Q: What does HSE06 with spin–orbit coupling give for hole transport in Sr2MgBiP in Cmc2_1?
A: The S (300 K, doping 1e+18 cm⁻³) is 329 μV/K, the S (300 K, doping 1e+19 cm⁻³) is 155 μV/K and the S (300 K, doping 1e+20 cm⁻³) is 59 μV/K.

Q: What does HSE06 with spin–orbit coupling give for holes in half-Heusler ScNiSb in F-43m?
A: The S (300 K, doping 1e+18 cm⁻³) is 446 μV/K, the S (300 K, doping 1e+19 cm⁻³) is 254 μV/K, the S (300 K, doping 1e+20 cm⁻³) is 100 μV/K and the S (300 K, doping 1e+21 cm⁻³) is 29 μV/K.

Task: estimate the HSE06 with spin–orbit coupling result for electron carriers in ordered PbZr0.75Ti0.25O3 in Cm.
Answer: S (300 K, doping 1e+18 cm⁻³) -409 μV/K, S (300 K, doping 1e+19 cm⁻³) -224 μV/K, S (300 K, doping 1e+20 cm⁻³) -92 μV/K and S (300 K, doping 1e+21 cm⁻³) -29 μV/K

Q: What does HSE06 with spin–orbit coupling give for electron carriers in HgCd2Se2S in Cmc2_1?
A: The S (300 K, doping 1e+18 cm⁻³) is -207 μV/K and the S (300 K, doping 1e+19 cm⁻³) is -68 μV/K.

Q: What does r²SCAN with spin–orbit coupling give for electron carriers in Cu2HgSnTe2Se2 in C2 (remark: The undoped crystal's own electrons and holes change the coefficient by 10 μV/K or more up to 10¹⁹ per cm³ at 300 K, up to 10¹⁹ at 600 K and up to 10²⁰ at 900 K, and the second set's often at heavier doping and lower temperature too. Those values hang on the overlap, and on giving electrons and holes the same relaxation time. r2SCAN can close a real gap. HSE06 gives these bands a gap of 0.27 eV)?
A: The S (300 K, doping 1e+18 cm⁻³) is -71 μV/K, the S (300 K, doping 1e+19 cm⁻³) is -98 μV/K and the S (300 K, doping 1e+20 cm⁻³) is -51 μV/K.

Q: What does r²SCAN with spin–orbit coupling give for electron carriers in KAuSe in Cmcm?
A: The S (300 K, doping 1e+18 cm⁻³) is -463 μV/K, the S (300 K, doping 1e+19 cm⁻³) is -270 μV/K, the S (300 K, doping 1e+20 cm⁻³) is -109 μV/K and the S (300 K, doping 1e+21 cm⁻³) is -46 μV/K.

Q: What does r²SCAN with spin–orbit coupling give for electron carriers in α-lithium aluminum hexahydride?
A: The S (300 K, doping 1e+18 cm⁻³) is -663 μV/K, the S (300 K, doping 1e+19 cm⁻³) is -465 μV/K, the S (300 K, doping 1e+20 cm⁻³) is -272 μV/K and the S (300 K, doping 1e+21 cm⁻³) is -101 μV/K.

Task: estimate the HSE06 with spin–orbit coupling result for hole transport in Ag3TaS4 in P-43m.
Answer: S (300 K, doping 1e+18 cm⁻³) 550 μV/K, S (300 K, doping 1e+19 cm⁻³) 358 μV/K, S (300 K, doping 1e+20 cm⁻³) 198 μV/K and S (300 K, doping 1e+21 cm⁻³) 74 μV/K

Task: estimate the HSE06 with spin–orbit coupling result for electrons in YBiO4 in P21/c.
Answer: S (300 K, doping 1e+18 cm⁻³) -391 μV/K, S (300 K, doping 1e+19 cm⁻³) -201 μV/K and S (300 K, doping 1e+20 cm⁻³) -65 μV/K

Task: estimate the HSE06 with spin–orbit coupling result for electron carriers in ordered AgIn0.5Ga0.5TeSe in C2.
Answer: S (300 K, doping 1e+18 cm⁻³) -208 μV/K and S (300 K, doping 1e+19 cm⁻³) -69 μV/K

Task: estimate the r²SCAN with spin–orbit coupling result for electrons in KCd(CO3)F in P-6c2.
Answer: S (300 K, doping 1e+18 cm⁻³) -418 μV/K, S (300 K, doping 1e+19 cm⁻³) -226 μV/K and S (300 K, doping 1e+20 cm⁻³) -76 μV/K

Task: estimate the r²SCAN with spin–orbit coupling result for electron carriers in ordered GeTe0.5Se0.5 in Pm (remark: The undoped crystal's own electrons and holes change the coefficient by 10 μV/K or more up to 10¹⁸ per cm³ at 300 K, up to 10¹⁹ at 600 K and up to 10²⁰ at 900 K, and the second set's often at heavier doping and lower temperature too. Those values, of which some even have their sign reversed, hang on the gap, and on giving electrons and holes the same relaxation time. r2SCAN usually makes a gap too narrow. HSE06 gives these bands a gap of 0.11 eV).
Answer: S (300 K, doping 1e+18 cm⁻³) -78 μV/K, S (300 K, doping 1e+19 cm⁻³) -174 μV/K, S (300 K, doping 1e+20 cm⁻³) -80 μV/K and S (300 K, doping 1e+21 cm⁻³) -34 μV/K

Task: estimate the r²SCAN with spin–orbit coupling result for hole transport in thallium bismuth telluride (TlBiTe2) in R-3m (remark: The undoped crystal's own electrons and holes change the coefficient by 10 μV/K or more up to 10¹⁹ per cm³ at 300 K, up to 10¹⁹ at 600 K and up to 10²⁰ at 900 K, and the second set's often at heavier doping and lower temperature too. Those values, of which some even have their sign reversed, hang on the gap, and on giving electrons and holes the same relaxation time. r2SCAN usually makes a gap too narrow. HSE06 gives these bands a gap of 0.05 eV).
Answer: S (300 K, doping 1e+18 cm⁻³) 95 μV/K, S (300 K, doping 1e+19 cm⁻³) 173 μV/K, S (300 K, doping 1e+20 cm⁻³) 80 μV/K and S (300 K, doping 1e+21 cm⁻³) 42 μV/K

Task: estimate the r²SCAN with spin–orbit coupling result for hole transport in Mg2InSbO6 in R3.
Answer: S (300 K, doping 1e+18 cm⁻³) 797 μV/K, S (300 K, doping 1e+19 cm⁻³) 598 μV/K, S (300 K, doping 1e+20 cm⁻³) 400 μV/K and S (300 K, doping 1e+21 cm⁻³) 204 μV/K

Q: What does r²SCAN with spin–orbit coupling give for electrons in ZrRu3C in Pm-3m (remark: The undoped crystal's own electrons and holes change the coefficient by 10 μV/K or more up to 10²¹ per cm³ at 300 K, up to 10²¹ at 600 K and up to 10²¹ at 900 K, and the second set's often at heavier doping and lower temperature too. Those values, of which some even have their sign reversed, hang on the overlap, and on giving electrons and holes the same relaxation time. r2SCAN can close a real gap. HSE06 gives these bands no gap)?
A: The S (300 K, doping 1e+18 cm⁻³) is 0 μV/K, the S (300 K, doping 1e+19 cm⁻³) is 0 μV/K, the S (300 K, doping 1e+20 cm⁻³) is 0 μV/K and the S (300 K, doping 1e+21 cm⁻³) is 0 μV/K.

Task: estimate the HSE06 with spin–orbit coupling result for hole transport in Ba3TiO5 in I4/mcm.
Answer: S (300 K, doping 1e+18 cm⁻³) 725 μV/K, S (300 K, doping 1e+19 cm⁻³) 527 μV/K, S (300 K, doping 1e+20 cm⁻³) 332 μV/K and S (300 K, doping 1e+21 cm⁻³) 150 μV/K

Task: estimate the r²SCAN with spin–orbit coupling result for hole transport in barium zinc fluoride (BaZnF4) in Cmc2_1.
Answer: S (300 K, doping 1e+18 cm⁻³) 822 μV/K, S (300 K, doping 1e+19 cm⁻³) 624 μV/K, S (300 K, doping 1e+20 cm⁻³) 426 μV/K and S (300 K, doping 1e+21 cm⁻³) 227 μV/K

Q: What does r²SCAN with spin–orbit coupling give for electron carriers in TlSn2Br5 in I4/mcm?
A: The S (300 K, doping 1e+18 cm⁻³) is -495 μV/K, the S (300 K, doping 1e+19 cm⁻³) is -297 μV/K, the S (300 K, doping 1e+20 cm⁻³) is -108 μV/K and the S (300 K, doping 1e+21 cm⁻³) is -42 μV/K.

Task: estimate the HSE06 with spin–orbit coupling result for electron carriers in Lu2ZrO5 in Cmcm.
Answer: S (300 K, doping 1e+18 cm⁻³) -401 μV/K, S (300 K, doping 1e+19 cm⁻³) -211 μV/K, S (300 K, doping 1e+20 cm⁻³) -67 μV/K and S (300 K, doping 1e+21 cm⁻³) -32 μV/K

Q: What does r²SCAN with spin–orbit coupling give for electrons in Cd5TeS4 in R3m (remark: The undoped crystal's own electrons and holes change the coefficient by 10 μV/K or more up to 10¹⁸ per cm³ at 300 K, up to 10¹⁹ at 600 K and up to 10¹⁹ at 900 K, and the second set's often at heavier doping and lower temperature too. Those values hang on the gap, and on giving electrons and holes the same relaxation time. r2SCAN can close a real gap. HSE06 gives these bands a gap of 0.31 eV)?
A: The S (300 K, doping 1e+18 cm⁻³) is -48 μV/K, the S (300 K, doping 1e+19 cm⁻³) is -89 μV/K and the S (300 K, doping 1e+20 cm⁻³) is -27 μV/K.

Task: estimate the r²SCAN with spin–orbit coupling result for electron carriers in SrCd2Sb2 in P-3m1 (remark: The undoped crystal's own electrons and holes change the coefficient by 10 μV/K or more up to 10¹⁹ per cm³ at 600 K and up to 10¹⁹ at 900 K, and the second set's often at heavier doping and lower temperature too. Those values hang on the gap, and on giving electrons and holes the same relaxation time. r2SCAN usually makes a gap too narrow. HSE06 gives these bands a gap of 0.40 eV).
Answer: S (300 K, doping 1e+18 cm⁻³) -347 μV/K, S (300 K, doping 1e+19 cm⁻³) -173 μV/K and S (300 K, doping 1e+20 cm⁻³) -39 μV/K

Q: What does HSE06 with spin–orbit coupling give for hole transport in alpha-SrGe(PO4)2?
A: The S (300 K, doping 1e+18 cm⁻³) is 620 μV/K, the S (300 K, doping 1e+19 cm⁻³) is 422 μV/K, the S (300 K, doping 1e+20 cm⁻³) is 232 μV/K and the S (300 K, doping 1e+21 cm⁻³) is 96 μV/K.

Q: What does r²SCAN with spin–orbit coupling give for hole transport in filled skutterudite ThRu4P12 (remark: The undoped crystal's own electrons and holes change the coefficient by 10 μV/K or more up to 10¹⁸ per cm³ at 300 K, up to 10¹⁹ at 600 K and up to 10²⁰ at 900 K, and the second set's often at heavier doping and lower temperature too. Those values hang on the gap, and on giving electrons and holes the same relaxation time. r2SCAN usually makes a gap too narrow. HSE06 gives these bands a gap of 0.37 eV)?
A: The S (300 K, doping 1e+18 cm⁻³) is 244 μV/K, the S (300 K, doping 1e+19 cm⁻³) is 144 μV/K and the S (300 K, doping 1e+20 cm⁻³) is 40 μV/K.

Q: What does r²SCAN with spin–orbit coupling give for electron carriers in AuAlTe2 in Ibam?
A: The S (300 K, doping 1e+18 cm⁻³) is -313 μV/K, the S (300 K, doping 1e+19 cm⁻³) is -136 μV/K and the S (300 K, doping 1e+20 cm⁻³) is -37 μV/K.

Q: What does r²SCAN with spin–orbit coupling give for electron carriers in ZrSeS in P3m1 (remark: The undoped crystal's own electrons and holes change the coefficient by 10 μV/K or more up to 10¹⁹ per cm³ at 900 K, and the second set's often at heavier doping and lower temperature too. Those values hang on the gap, and on giving electrons and holes the same relaxation time. r2SCAN usually makes a gap too narrow. HSE06 gives these bands a gap of 1.19 eV)?
A: The S (300 K, doping 1e+18 cm⁻³) is -591 μV/K, the S (300 K, doping 1e+19 cm⁻³) is -394 μV/K, the S (300 K, doping 1e+20 cm⁻³) is -207 μV/K and the S (300 K, doping 1e+21 cm⁻³) is -80 μV/K.

Q: What does HSE06 with spin–orbit coupling give for hole transport in Sr3Al3N5 in P-1?
A: The S (300 K, doping 1e+18 cm⁻³) is 682 μV/K, the S (300 K, doping 1e+19 cm⁻³) is 484 μV/K, the S (300 K, doping 1e+20 cm⁻³) is 286 μV/K and the S (300 K, doping 1e+21 cm⁻³) is 93 μV/K.

Task: estimate the r²SCAN with spin–orbit coupling result for hole transport in lithium antimonate (LiSbO3) in Pnna.
Answer: S (300 K, doping 1e+18 cm⁻³) 647 μV/K, S (300 K, doping 1e+19 cm⁻³) 449 μV/K, S (300 K, doping 1e+20 cm⁻³) 256 μV/K and S (300 K, doping 1e+21 cm⁻³) 93 μV/K

Task: estimate the r²SCAN with spin–orbit coupling result for hole transport in Ba2AlSbO6 in Fm-3m.
Answer: S (300 K, doping 1e+18 cm⁻³) 730 μV/K, S (300 K, doping 1e+19 cm⁻³) 532 μV/K, S (300 K, doping 1e+20 cm⁻³) 335 μV/K and S (300 K, doping 1e+21 cm⁻³) 149 μV/K

Task: estimate the r²SCAN with spin–orbit coupling result for hole transport in ZnGa4As4S in R3m (remark: The undoped crystal's own electrons and holes change the coefficient by 10 μV/K or more up to 10¹⁸ per cm³ at 900 K, and the second set's often at heavier doping and lower temperature too. Those values hang on the gap, and on giving electrons and holes the same relaxation time. r2SCAN usually makes a gap too narrow. HSE06 gives these bands a gap of 1.32 eV).
Answer: S (300 K, doping 1e+18 cm⁻³) 369 μV/K, S (300 K, doping 1e+19 cm⁻³) 182 μV/K, S (300 K, doping 1e+20 cm⁻³) 70 μV/K and S (300 K, doping 1e+21 cm⁻³) 27 μV/K

Task: estimate the r²SCAN with spin–orbit coupling result for hole transport in tetragonal zirconium oxysulfide.
Answer: S (300 K, doping 1e+18 cm⁻³) 453 μV/K, S (300 K, doping 1e+19 cm⁻³) 264 μV/K, S (300 K, doping 1e+20 cm⁻³) 125 μV/K and S (300 K, doping 1e+21 cm⁻³) 34 μV/K

Task: estimate the r²SCAN with spin–orbit coupling result for electron carriers in Dion–Jacobson RbNdTa2O7 in P4/mmm.
Answer: S (300 K, doping 1e+18 cm⁻³) -473 μV/K, S (300 K, doping 1e+19 cm⁻³) -274 μV/K, S (300 K, doping 1e+20 cm⁻³) -89 μV/K and S (300 K, doping 1e+21 cm⁻³) -21 μV/K

Task: estimate the r²SCAN with spin–orbit coupling result for hole transport in ordered Mg0.5Hg0.5Se in P3m1 (remark: The undoped crystal's own electrons and holes change the coefficient by 10 μV/K or more up to 10¹⁸ per cm³ at 600 K and up to 10¹⁹ at 900 K, and the second set's often at heavier doping and lower temperature too. Those values, of which some even have their sign reversed, hang on the gap, and on giving electrons and holes the same relaxation time. r2SCAN usually makes a gap too narrow. HSE06 gives these bands a gap of 1.03 eV).
Answer: S (300 K, doping 1e+18 cm⁻³) 464 μV/K, S (300 K, doping 1e+19 cm⁻³) 277 μV/K, S (300 K, doping 1e+20 cm⁻³) 142 μV/K and S (300 K, doping 1e+21 cm⁻³) 49 μV/K